r2SCAN+D3(BJ) predicts that the (110) surface of Sr3Al2Ge4 (space group C2/m) (15.8 Å film) (remark: doubtful: the differences between the cells may be largely numerical noise or rounding) has an electron work function of 3.07 eV.
v2-sregTM predicts that the (110) face of BaPdCuGa₂ (space group P4/nmm, no. 129) (10.9 Å thin film) has an electron work function of 3.26 eV.
DFT (PBEsol) gives the (010) face of TeSe (space group P2₁2₁2₁, no. 19) (16.4 Å thin film) an electron work function of 4.88 eV.
r2SCAN meta-GGA predicts that the (101̄0) face of Nb₂Ni₃Si Laves phase (4.2 Å thin film) has an electron work function of 4.09 eV.
DFT (PBEsol) gives the (100) face of SrMgAg (space group P4/nmm, no. 129) (4.5 Å thin film) an electron work function of 2.59 eV.
r2SCAN meta-GGA gives the (100) face of ScV₂ (space group I4/mmm, no. 139) (7.9 Å thin film) an electron work function of 3.18 eV.
DFT (PBEsol) predicts that a (110) slab of Ru₃PtGeSi₃ (around 11 Å in thickness) has an electron work function of 4.89 eV.
DFT (PBEsol) predicts that an iron-for-platinum substitution (Fe_{Pt}) (next to 3 S and 3 Se) in a sheet of VPt₃S₄Se₄ (1 out of 9) (remark: doubtful: the cell isn't fully relaxed) has an electron work function of 5.24 eV.